rhombohedral Lu2SbTe (space group R3m, no. 160) was studied in DFT-PBEsol, where its ρ0λ averaged over transport directions equals 21.58 10⁻¹⁶ Ω m², its product of resistivity and electron mean free path in the ab plane equals 17.04 10⁻¹⁶ Ω m², its ρ × λ parallel to the c axis equals 46.22 10⁻¹⁶ Ω m², its VRH Poisson's ratio equals 0.269, its longitudinal acoustic velocity (polycrystalline average) equals 3.560 km/s and its transverse wave speed cT in a polycrystalline solid equals 2.001 km/s.

Pt3Cd (space group Pm-3m) (-1.6% biaxial strain in the (001) plane) was studied in PET-MAD-S 1.6 (machine-learned potential) (remark: without LO-TO splitting), where its highest optical phonon frequency at Γ equals 194 cm⁻¹.

monoclinic GaSn2 (space group C2/m, no. 12) was studied in r2SCAN+D3(BJ)-ATM, where its density of states within about 0.2 eV of the Fermi energy equals 0.461 states/eV per atom and its ⟨vF⟩ equals 12.58 10⁵ m/s.

Within DFT-HSE06, Ti6Ga2C (space group P4/mmm) is found to have a ΔEf of -0.53 eV per atom.

Within DFT-r2SCAN, tetragonal TlPd5As (space group P4/mmm, no. 123) is found to have a lowest ω_opt(Γ) (< 0 if imaginary) of 77.49 cm⁻¹.

Within DFT-PBEsol, orthorhombic FrAgO2 (space group Cmcm, no. 63) (remark: doubtful) is found to have a directionally averaged hole effective mass (harmonic mean) of 2.531 mₑ.

Within MS0, tetragonal SrZrRh2 (space group P4/mmm, no. 123) is found to have a density of states within about 0.2 eV of the Fermi energy of 0.391 states/eV per atom and a ⟨vF⟩ of 5.410 10⁵ m/s.

Within PBEsol+U, orthorhombic Eu2PdPtGe6 (space group Amm2, no. 38) is found to have a density of states within about 0.4 eV of the Fermi energy of 0.328 states/eV per atom, a degree of spin polarisation around EF of 3.20 % and a largest atomic spin magnetic moment of 6.718 μB.

Within vdW-DF3-opt2, orthorhombic Al4N3P (space group Pmm2, no. 25) is found to have a density of states within about 0.2 eV of the Fermi energy of 0.071 states/eV per atom.

cubic LiAg3ZrSe4 (space group P-43m, no. 215) was studied in r2SCAN+SOC, where its ΔEf equals -0.80 eV per atom.

cubic Mg6NPSb2 (space group Fm-3m, no. 225) (keeping the Mg6NPBi2 lattice) was studied in AM05, where its calculated minimum direct band gap equals 0.663 eV.

Within PET-MAD-S 1.6 (machine-learned potential), monoclinic K2SnZn2Te4 (space group C2/m, no. 12) is found to have an incompressibility of 20 GPa.

Within DFT-HSE06, 4H-zinc sulfide (-0.5% [0001] uniaxial strain) is found to have a calculated electronic band gap of 3.32 eV. In experiments on unstrained ZnS (4H, P63mc), the band gap is 3.85 eV.

hexagonal Au5In (space group P-6m2, no. 187) was studied in DFT-r2SCAN, where its density of states within about 0.2 eV of the Fermi energy equals 0.282 states/eV per atom, its direction-averaged Drude plasma frequency equals 7.741 eV, its basal-plane Drude plasma energy ħω_p equals 7.447 eV, its Drude ħω_p (c-axis component) equals 8.300 eV, its ρ0λ averaged over transport directions equals 10.64 10⁻¹⁶ Ω m² and its product of resistivity and electron mean free path in the ab plane equals 10.65 10⁻¹⁶ Ω m².

tetragonal Y3Cu2Al (space group P4/mmm, no. 123) was studied in DFT-HSE06 (remark: doubtful: it includes the strain energy of another functional's geometry), where its ΔEf equals -0.34 eV per atom.

Within DFT-HSE06, hexagonal ScCuIn (space group P6_3/mmc, no. 194) is found to have an incompressibility of 83 GPa.